| crystal | symmetry | case | functional | result |
|---|---|---|---|---|
| VOBr | - | sheet, +2% uniaxial strain along a shortest lattice vector | PBE | work function 5.0 eV |
| NiCuB | Fdd2 | - | PBE | E_form 0.0 eV per atom |
| hexagonal WMoSe2Te2 | P-6m2 | +1% biaxial strain in the (0001) plane | PBE+D3(BJ) | volume 22 A^3/atom |
| hexagonal Sn3As4 | P6_3/m | - | PBE | E_form 0.2 eV per atom |